rev-vdW-DF2//r2SCAN+rVV10 gives the etch step (*Si)3SiCl + HF(g) → (*Si)2SiClF + *SiH (HF breaking the Si-Si back bond) on Cl-terminated Si(111) with one Cl per top-layer Si atom (lateral cell area of 1.15 nm²) (remark: not checked against measurements; other bonds change too) a reaction energy ΔEr from the isolated reactants to the product of 0.26 eV.

optB88-vdW//rev-vdW-DF2 gives the reaction AlH(N(CH3)2)* → AlH* + N(CH3)2* on Al-terminated γ-TiAl(110) (remark: this method puts whole depositions too far uphill) an energy of reaction with all species adsorbed separately of 0.23 eV.

optB88-vdW//rev-vdW-DF2 predicts that scission of surface-bound CNH into surface-bound NH and a carbon adatom on the Si termination of Mo3Si(110) (remark: not checked against measurements) has an energy of reaction with all species adsorbed separately of 0.03 eV.

RPBE//r2SCAN+rVV10 predicts that the etch step (*Si)GeCl3 + *Si-Cl → *Si-*Si + GeCl4(g), where the two that stay were already bonded before the step (GeCl4 leaving, with a neighbour's Cl; once the site has reacted with 2 Cl2) on Si0.5Ge0.5(100)-(2×1), with one Cl on each dimer atom (Ge site with initial d(Ge–Cl) = 2.17, 2.17, 2.17 Å and d(Ge–Si) = 2.52 Å, 1.22 nm² supercell) (remark: not checked against measurements; includes the strain of a crowded layer; one random arrangement of the alloy) has an E_rxn to the separated products, best site found of -2.23 eV and a ΔE_rxn (to adsorbed products) of -1.61 eV.

rev-vdW-DF2 gives the reaction MoO2Cl* → MoOCl* + O* on Mo(111) (remark: this method puts whole depositions too far uphill) an energy of reaction with all species adsorbed separately of 0.34 eV.

optB88-vdW//rev-vdW-DF2 predicts that the reaction tmm* + O* → CH2C(CH)CH2* + OH* on Ru(0001) (tmm: trimethylenemethane) (remark: not checked against measurements) has an energy of reaction with all species adsorbed separately of 1.04 eV.

r2SCAN+rVV10//rev-vdW-DF2 gives CH2N* → CH2* + N* on ε-TaN(10-11) (N-terminated) (remark: not checked against measurements) an energy of reaction with all species adsorbed separately of -0.34 eV.

optB88-vdW//rev-vdW-DF2 gives the reaction Cu(acac)* + H* → Cu* + Hacac* on Cu(111) (Hacac: acetylacetone (enol), acac: acetylacetonate) (remark: this method puts whole depositions too far uphill) an energy of reaction with all species adsorbed separately of 0.44 eV.

r2SCAN+rVV10//rev-vdW-DF2 gives RhHF5* + H* → RhF5* + H2* on Rh(111) (remark: this method puts whole depositions too far uphill; the slab's lower magnetic state isn't used) an energy of reaction with all species adsorbed separately of -0.25 eV.

rev-vdW-DF2//r2SCAN+rVV10 gives the reaction O-H* + Ru(EtCp)2 → O-Ru(EtCp)* + EtCpH (Ru(EtCp)2 = bis(ethylcyclopentadienyl)ruthenium) on amorphous Ta2O5 with 4.7 OH per nm² (1.27 nm² cell) (remark: not checked against measurements; one patch of a glass that a learned potential made; the slab has a lower form) an E(adsorbed products) − E(separated reactants) of 0.07 eV, an energy of the separated products relative to the separated reactants of 0.96 eV and a by-product desorption energy of 0.89 eV.

r2SCAN on r2SCAN+rVV10 geometries predicts that the reaction Hf-O + HCl → Hf-Cl + H-O of one molecule with one Hf-O bond in amorphous-phase HfSiO4 (search over bonds of this kind, lowest result) (remark: the same calculation in r2SCAN+rVV10 missed its lab check on reaction energies; a learned potential made the glass; the search is unsure in glasses with a metal; the attacked bond doesn't fully break) has a ΔrE relative to the infinitely separated molecule and glass, negative if exoergic of -1.11 eV.

rev-vdW-DF2//r2SCAN+rVV10 predicts that the reaction O-H* + SiH(NMe2)3 → O-Si(NMe2)3* + H2 (SiH(NMe2)3 = tris(dimethylamino)silane) on amorphous SiO2 with 4.1 OH per nm² (1.45 nm² cell) (remark: not checked against measurements; one patch of a glass that a learned potential made; the slab has a lower form) has an E(adsorbed products) − E(separated reactants) of -1.77 eV, an energy of the separated products relative to the separated reactants of -1.68 eV, a reaction energy from the separated reactants to the separated products, with the surface annealed of -1.80 eV and a by-product desorption energy of 0.09 eV.

rev-vdW-DF2 gives CHNH2(ads) → CNH2(ads) + H(ads) on Si-terminated NiSi2(111) (remark: not checked against measurements) an energy of reaction with all species adsorbed separately of 0.73 eV.

rev-vdW-DF2 on r2SCAN+rVV10 geometries gives the reaction Si-O + H2O → Si-OH + H-O of one molecule with one Si-O bond in amorphous Na2Si2O5 (mean over 3 typical bonds) (remark: the same calculation in r2SCAN+rVV10 missed its lab check on reaction energies; a learned potential made the glass; the search is unsure in glasses with a metal; at some sites the attacked bond doesn't fully break; at some sites it includes a lasting rearrangement of the glass) a ΔrE relative to the infinitely separated molecule and glass, negative if exoergic of 0.16 eV.

RPBE//rev-vdW-DF2 predicts that the reaction SiN(CH3)2* + H* → HN(CH3)2* + Si* on Si-terminated C54-TiSi2(111) (remark: not checked against measurements; the surface itself rearranges) has an energy of reaction with all species adsorbed separately of -0.12 eV.

optB88-vdW//rev-vdW-DF2 predicts that the reaction C2H5* → C2H4* + H* on Ir(111) (remark: not checked against measurements) has an energy of reaction with all species adsorbed separately of -0.25 eV.